With GGA-PBEsol, we obtain for Heusler InCu₂Zr (remark: without LO-TO splitting) a highest zone-center phonon of 193 cm-1.

With HSE, we obtain for Co₂ZrP₂ [P3̄m1] (at 4.5 GPa) (remark: without LO-TO splitting) a highest zone-center phonon of 433 cm-1.

With GGA-PBEsol, we obtain for CuAgGa2Br8 [C2] (remark: without LO-TO splitting) a highest zone-center phonon of 272 cm-1.

Calculations on Cd₅Y [F4̄3m] with HSE (remark: without LO-TO splitting) yield a highest zone-center phonon of 195 cm-1.

With GGA-PBEsol, we obtain for Al₃V₂ [P4/m] (remark: without LO-TO splitting) a highest zone-center phonon of 384 cm-1.

With SevenNet-l3i5 (machine-learned potential), we obtain for AgRbAsCl₆ [C2] (remark: without LO-TO splitting) a highest zone-center phonon of 260 cm-1.

With MACE-MPA-0 (machine-learned potential), we obtain for ordered Ge₀.₈Sn₀.₂ [R3m] (remark: without LO-TO splitting) a highest zone-center phonon of 252 cm-1.

Calculations on Ga₃In₂NAs₄ [R3m] (+1% biaxial strain in the (0001) plane) with r²SCAN (remark: without LO-TO splitting) yield a highest zone-center phonon of 580 cm-1.

Calculations on Ga2BiPO8 [Cmmm] with r²SCAN (remark: without LO-TO splitting) yield a highest zone-center phonon of 812 cm-1.

With r²SCAN, we obtain for Bi₂CdSr₂ [Cmc2₁] (remark: without LO-TO splitting) a highest zone-center phonon of 144 cm-1.

Calculations on GaCo₂Y₃ [P4/mmm] (on the lattice of Sc3Co2Ga) with GGA-PBEsol (remark: without LO-TO splitting) yield a highest zone-center phonon of 249 cm-1.

With GGA-PBEsol, we obtain for ordered Mg₀.₅Hg₀.₅S [R3m] (remark: without LO-TO splitting) a highest zone-center phonon of 329 cm-1.

With r²SCAN, we obtain for In₂AgZr [P4/mmm] (remark: without LO-TO splitting) a highest zone-center phonon of 195 cm-1.

Calculations on PBiO₅ [C2/c] with GGA-PBEsol (remark: without LO-TO splitting) yield a highest zone-center phonon of 999 cm-1.

With GGA-PBEsol, we obtain for Ga₂Zn₂Ca₂Sr [R3̄m] (remark: without LO-TO splitting) a highest zone-center phonon of 193 cm-1.

Calculations on NiAs-type NbS (-1% uniaxial strain along [1-100]) with HISS (remark: without LO-TO splitting) yield a highest zone-center phonon of 401 cm-1.

Calculations on FeSc₃O [Pm3̄m] (-1.5% biaxial strain in the (111) plane) with GGA-PBEsol (remark: without LO-TO splitting) yield a highest zone-center phonon of 522 cm-1.

Calculations on Al₂B₃N₅ [Imm2] (+1% biaxial strain in the (001) plane) with r²SCAN (remark: without LO-TO splitting) yield a highest zone-center phonon of 1060 cm-1.

Calculations on MoIn4 [Im-3m] with WC (remark: without LO-TO splitting) yield a highest zone-center phonon of 240 cm-1.

Calculations on Nb₂Ba₂O₇ [C2/m] with r2SCAN+D3(BJ) (remark: without LO-TO splitting) yield a highest zone-center phonon of 893 cm-1.

Calculations on Ga₂Ti₆N [P3̄m1] with PET-OMat-S (machine-learned potential) (remark: without LO-TO splitting) yield a highest zone-center phonon of 566 cm-1.

Calculations on TiPSe [Immm] with r²SCAN (remark: without LO-TO splitting) yield a highest zone-center phonon of 372 cm-1.

Calculations on CaF2-type Al₂Pt with EAM (force field) (remark: without LO-TO splitting) yield a highest zone-center phonon of 245 cm-1.

With CAM-B3LYP, we obtain for GaSnCsF₆ [P1] (remark: doubtful: this method may have relaxed the cell to another structure than the given one; without LO-TO splitting) a highest zone-center phonon of 573 cm-1.